| compound | system | functional | remark | average high-frequency dielectric constant ε_∞ |
|---|---|---|---|---|
| Al,Nb-codoped polar orthorhombic HfO2 (Pca2₁) with 3.12% Al and 3.12% Nb on the cation sites | zero stress, one Hf30AlNbO64 special quasirandom structure (SQS) | LDA | not checked against measurements | 5.19 |
| tetragonal (P42/nmc) HfO2 with Sn on 6.25% of the cation sites | stress-free, one quasi-random Hf30Sn2O64 cell | LDA | not checked against measurements | 5.21 |
| yttrium- and germanium-doped Pca2_1 ZrO2 with the two dopants on 12.5% and 6.25% of the cation sites respectively and 3.12% of the O sites vacant for charge compensation | zero stress, one Zr26Y4Ge2O62 special quasirandom structure (SQS) | PBEsol | not checked against measurements | 5.24 |
| Sr-doped tetragonal (P42/nmc) ZrO2 with Sr on 3.12% of cation sites and compensating vacancies on 1.56% of O sites | epitaxial constraint: polar phase (111), biaxial strain 0%, orientation of lowest energy for this phase, 1 SQS, Zr31SrO63 | PBEsol | not checked against measurements | 5.50 |
| Zn-doped polar orthorhombic ZrO2 (Pca2₁) with Zn on 3.12% of cation sites and charge-compensating vacancies on 1.56% of O sites | zero stress, one Zr31ZnO63 special quasirandom structure (SQS) | r2SCAN+rVV10 | not checked against measurements | 5.01 |
| tetragonal P42/nmc Hf0.5Zr0.5O2 co-doped with Al on 3.12% of cation sites and F on 1.56% of anion sites | zero stress, one Zr16Hf15AlO63F special quasirandom structure (SQS) | r2SCAN+rVV10 | not checked against measurements | 4.86 |
| Sc/Nb co-doped tetragonal HfO2 (P42/nmc) with 6.25% Sc and 6.25% Nb on the cation sites | zero stress, one Hf28Sc2Nb2O64 special quasirandom structure (SQS) | HSE06 | not checked against measurements; the tetragonal cell is distorted, and is tetragonal only on average; the cell is held, and may deform if free | 4.43 |
| monoclinic (P21/c) ZrO2 with La on 12.5% of the cation sites and compensating vacancies on 3.12% of the O sites, with the dopants filling adjacent cation planes in turn, normal to the polar phase's a axis | supercell of Zr28La4O62, σ_ij = 0 for all components | r2SCAN+rVV10 | not checked against measurements | 4.80 |
| ZrO2 with the monoclinic P21/c structure and dual cation substitution by Mg (3.12%) and Nb (6.25%) | zero stress, one Zr29Nb2MgO64 special quasirandom structure (SQS) | PBEsol | not checked against measurements | 5.37 |
| Si-doped monoclinic (P21/c) HfO2 with 6.25% of the cation sites substituted, the dopants filling adjacent cation planes in turn, normal to the polar phase's c axis | supercell of Hf30Si2O64, σ_ij = 0 for all components | r2SCAN | not checked against measurements | 4.46 |
| ZrO2 with the monoclinic P21/c structure and dual cation substitution by Mg (3.12%) and Ta (6.25%) | zero stress, one Zr29Ta2MgO64 special quasirandom structure (SQS) | r2SCAN | not checked against measurements | 4.85 |
| tetragonal (P42/nmc) HfO2 with Gd on 6.25% of the cation sites, Ce on 3.12% of the cation sites and compensating vacancies on 1.56% of the O sites | stress-free, one quasi-random Hf29Gd2CeO63 cell | r2SCAN+rVV10 | not checked against measurements; the tetragonal cell is distorted, and is tetragonal only on average; the cell is held, and may deform if free | 4.79 |